First-principles data

According to rigid-ion Morse (force field), Ba3SrMg2Si4O14 (Cm) has an enthalpy of mixing ΔH_mix from the P-421m end members Ba2MgSi2O7 and Sr2MgSi2O7 of -0.963 meV per atom.